Computed values

With BLYP, we obtain for the (001) surface of AgReO4 (I41/a) (11.6 Å film) an ionization energy of 7.32 eV. With AM05, we obtain for the (11-20) facet of Ca2PI (R-3m) (8.6 Å thick layer) an ionization energy of 3.37 eV.